## non-crystalline In–Ga–Zn oxide with [In]:[Ga]:[Zn] = 1:4:1, Ga atom (bonded to 4 O; 3.14 Å from the defect) at interstitial H (charge -1; as H on metal; nearest metals Ga at 1.6 Å, Ga at 1.7 Å, Ga at 2.9 Å, Ga at 3.1 Å and Ga at 3.2 Å)
HSE06 on r²SCAN geometries results
remark: such values missed their lab check; a learned potential made the glass; usually not the lowest form at this charge; the sign means little, as η is near 1
⁷¹Ga C_Q: -15.0 MHz

## alpha-Al2O3 in R-3c, interstitial Fe, charge 0, spin 1, about S6 symmetry, nucleus: O with 4 Al at 1.85 to 2.05 Å and 1 Fe at 2.13 Å, 2.13 Å from the atom with the most spin, mean of 6 alike
PBEsol on HSE06 geometries results
remark: the sign means little, as η is near 1
eQV_zz/h at the ¹⁷O nucleus: 1.31 MHz

## reaction C2H5* + O* → CH3CH* + OH* on the Ru(0001) surface
harmonic transition-state theory on optB88-vdW//rev-vdW-DF2 results
remark: the same calculation in rev-vdW-DF2 missed its lab check on barriers
base-10 logarithm of the per-site forward rate constant in s⁻¹ at 200 °C and unit coverages: -0.7
base-10 logarithm of the per-site forward rate constant in s⁻¹ at 300 °C and unit coverages: 1.7
base-10 logarithm of the per-site forward rate constant in s⁻¹ at 400 °C and unit coverages: 3.5
300 °C reverse rate constant per site at unit coverages, log10(k/s⁻¹): 3.6

## low-density amorphous InGaZnO4 (4.75 g/cm³), O atom (bonded to 1 In, 1 Ga and 2 Zn; 3.24 Å from the defect) at an O vacancy (charge 0; the missing O was bonded to 1 Ga and 2 Zn; nearest metals Ga at 1.5 Å, Zn at 1.7 Å, Zn at 2.8 Å, In at 3.1 Å and Ga at 3.6 Å)
HSE06 on r²SCAN geometries results
remark: such values missed their lab check; a learned potential made the glass; the sign means little, as η is near 1
¹⁷O QCC (C_Q): -1.62 MHz

## Cu(110) surface vacancy (fcc), ideal bulk termination
r2SCAN results
remark: this method missed its lab check on pure metals' adatoms
diffusion barrier Em along [-110]: 0.61 eV
activation energy for diffusion parallel to [-110] (sum of formation and migration energies): 0.95 eV
hopping barrier across [-110]: 0.91 eV
activation energy for diffusion perpendicular to [-110] (sum of formation and migration energies): 1.25 eV

## gaseous SiH3(StBu)
PBE0-D3(BJ) results
permanent dipole moment: 1.80 D
HOMO level: -6.87 eV
calculated HOMO/LUMO gap, ΔEH-L: 6.63 eV
ZPE: 390.0 kJ/mol
S° at T = 298 K: 388 J/(mol K)
harmonic vibrational frequency of the most intense IR band: 910 cm^-1

## zinc-blende ZnS(110), with one H2S for each top Zn, a third of them split into SH and H, etch step *Zn + *SH + HBr(g) → *Zn-Br + H2S(g) (HBr turning SH into H2S), 1.22 nm² slab cell
RPBE//r²SCAN+rVV10 results
remark: not checked against measurements; a barrierless path may exist; the product is barely a minimum; the reference surface relaxed to a lower form; the saddle covers only part of the step
barrier for the reverse step, starting from the adsorbed products: 0.03 eV

## hydrogen interstitial near the interface between monoclinic ZrO2(001) and amorphous SiO2, inside the monoclinic ZrO2 layer, 4.7 Å away from interface 1, 1-fold coordinated by O at charge +1 and 3-fold by Zr at charge -1
HSE06 results
remark: one site in one model
spin-only total magnetic moment of the supercell, charge state +1: 0.00 μ_B
d_min of the H atom (bond to O, q = +1): 0.964 Å
intrinsic atomic orbital charge, H atom, q = +1: 0.37 e

## CH2 on Ir(111)
rev-vdW-DF2 results
remark: some starts fell apart, so it may be short-lived
shortest C–Ir bond length between adsorbate and surface: 2.07 Å
C–H bond distance in the adsorbate: 1.10 Å

## unsupported 8-cation-layer ZrO2 (112) slab cleaved from the tetragonal P42/nmc phase, indexed with a = 3.6 Å, b = 3.6 Å, c = 5.2 Å, coverage of 2 H2O per 37 Å² on each surface
r²SCAN on r²SCAN+rVV10 geometries results
remark: not checked against measurements; it may have no barrier to the lower form; only metastable
energy with respect to the bulk monoclinic (P21/c) phase and isolated H2O at 0 K: 106.8 meV per cation

## gaseous ZrCl3(NSi2H6)⁻, doublet, anion of: trichloro(disilylamido)zirconium
ωB97X-D3(BJ) results
zero-point energy: 1.628 eV

## CH3CH2CH2CH2(ads) → CH3CH2CH2CH(ads) + H(ads) on the Mo(110) surface
r²SCAN+rVV10//rev-vdW-DF2 results
remark: not checked against measurements
ΔE_rxn (species adsorbed separately): -0.45 eV

## gas-phase dissociative electron attachment e⁻ + OsMe2 → OsMe⁻ + CH3
CCSD(T)//ωB97X-D3(BJ) results
remark: not checked against measurements; a ground state's spin is unsure
thermochemical reaction threshold ΔE(0 K): 1.52 eV

## the aqueous cleavage of the Si-N bond of SiF3-N(SiH3)2 (a cluster model of silicon nitride) by water, 3 further explicit waters, in pure water, associative path
ωB97M-V/C-PCM//B3LYP-D4 results
remark: this method missed its lab check
complexation free energy at 25 °C (reactant complex minus separated reactants): 27.2 kJ/mol
relative free energy ΔG of the adduct IM1 at 25 °C (separated reactants taken as zero): 20.5 kJ/mol
relative Gibbs energy of TS2 (hydrogen transfer, 25 °C, separated reactants as zero): 42.5 kJ/mol
Gibbs free energy change from the separated reactants to the second intermediate, an adduct, at 25 °C: 4.2 kJ/mol
free energy of the third transition state (Si-N bond breaking) with respect to the isolated reactants at 25 °C: 11.9 kJ/mol
ΔG of the product complex vs. separated reactants (25 °C): -20.9 kJ/mol

## an adlayer of atomic C on Co/Si-terminated CoSi(100), 1.17 nm² cell
optB88-vdW//rev-vdW-DF2 results
remark: not checked against measurements; the surface itself rearranges; may be far too high, as forms that rebuild the surface were set aside
mean reaction energy per adsorbate for forming the adlayer from CH4(g) and H2(g), at 10.2 nm⁻²: 2.62 eV

## methylated amorphous SiO2 (a model of SiOCH), with 2.8 Si-CH3 and 1.4 OH per nm², reaction O-H* + Hf(NMe2)4 → O-Hf(NMe2)3* + HNMe2 (Hf(NMe2)4 = tetrakis(dimethylamido)hafnium), 1.45 nm² cell, gas at 10 Pa
transition-state theory on ωB97M-V//r²SCAN+rVV10 results
remark: not checked against measurements; an upper limit; one patch of a glass that a learned potential made; the slab may have a lower form
activation energy from the local Arrhenius slope for gaseous product desorption at 250 °C: 0.75 eV
log10[k_des(product) (s⁻¹)] at 250 °C: 10.5

## ZrAl in Cmcm, Zr-Al divacancy
r2SCAN results
remark: not checked against measurements; a lower path may exist; uses lower magnetic states in which it wasn't relaxed
a-axis migration volume: -2.0 Å³
attempt frequency for hops along the a axis (Vineyard theory): 43 THz
magnitude of the imaginary frequency at the saddle point for migration along a: 3.0 THz

## vanadium on W's site in free-standing monolayer WSe2 (2H) under 2% biaxial compression
rev-vdW-DF2 results
q at EF = E_VBM + Eg/2: -1 e

## non-crystalline In–Ga–Zn oxide with [In]:[Ga]:[Zn] = 4:1:1, O atom (bonded to 3 In and 1 Zn at 2.07 to 2.20 Å), pristine, quenched model 4
r2SCAN results
remark: such values missed their lab check; a learned potential made the glass
¹⁷O QCC (C_Q): -2.72 MHz
EFG asymmetry parameter η: 0.80

## gaseous Ga(acac), name: (acetylacetonato)gallium
binary-encounter-Bethe (BEB) theory on Hartree-Fock orbitals with an ωB97M-V threshold results
remark: not checked against measurements
total electron-impact ionization cross section at 10 eV: 0.366 Å²
total electron-impact ionization cross section at 12 eV: 1.09 Å²
total electron-impact ionization cross section at 15 eV: 2.32 Å²
total electron-impact ionization cross section at 20 eV: 5.40 Å²
total electron-impact ionization cross section at 30 eV: 10.4 Å²
total electron-impact ionization cross section at 50 eV: 15.0 Å²

## CH2NH2* fragmentation step giving CH2* + NH2* on a NiSi(111) slab with an Ni/Si mixed termination
rev-vdW-DF2 results
remark: this method missed its lab check
activation barrier relative to the adsorbed reactant: 1.12 eV

## sinoite (disilicon dinitride oxide), H_i, spin magnetic moments of 0 and 1 μB in charge states +1 and 0, respectively
DD-r²SCAN results
remark: a lower electronic state was found; one charge is never the lowest (negative U); the carrier changes its orbital on the way; one vibration describes it poorly; from an extrapolated curve; such barriers missed their lab check, and real ones can be far lower
classical barrier to electron trapping by the defect in charge state +1, from configuration-coordinate curves: 0.04 eV
Marcus barrier for electron capture in charge state +1: 0.11 eV
Marcus barrier for hole capture in charge state 0: 0.03 eV

## gallium nitride (GaN), Ti_i, charge +1, spin 3/2, about C3v symmetry, nucleus: Ga with 4 N at 1.84 to 2.05 Å and 1 Ti at 2.34 Å, 2.34 Å from the atom with the most spin, mean of 3 alike
r²SCAN on HSE06 geometries results
remark: the ground state is unsure; the isotropic part lacks core polarization; in a test radical the isotropic part was over 25% off the all-electron value
A_iso(⁶⁹Ga): 67.2 MHz
axial hyperfine coupling constant b of ⁶⁹Ga (with A∥ = a + 2b): 6.37 MHz

## AlB2-type tantalum diboride in P6/mmm, hexagonal
r2SCAN results
remark: not checked against measurements
aa component of the squared intraband plasma frequency, (ħω_p,aa)²: 85.0 eV²
cc component of the squared intraband plasma frequency, (ħω_p,cc)²: 92.2 eV²